Task: estimate the WC result for substitutional In on the Al site (4-fold site) in Al4Sr (I4/mmm) (1 of 20 replaced) (remark: doubtful: it includes the strain energy of another functional's geometry).
Answer: substitution energy 0.02 eV